Crystal; System; Method; Closest bonding distance of adsorbate B to surface Pt [Å]
B2H6/Pt(111), clean surface; coverage 0.94 per nm², reacted: split into B2H3 (on Pt) and 3 × H (on Pt), 4 B-H bonds opened; rev-vdW-DF2; 2.10